First-principles data

compound & system & theory & remark & bond length W-H [Å] & shortest bond length W-W [Å] & longest bond length W-W [Å] \\
\hline
W(110) (clean surface) & surface W atom (bonded to H and 10 W; level with the adsorbate-free surface's top heavy atom; one of 2 alike) beside the adsorbed product of the step SiH3(NiPr2) → SiH3* + NiPr2*, surface concentration Γ = 0.88 nm⁻² & r2SCAN+rVV10 & the product may have lower forms & 2.08 & 2.65 & 3.13 \\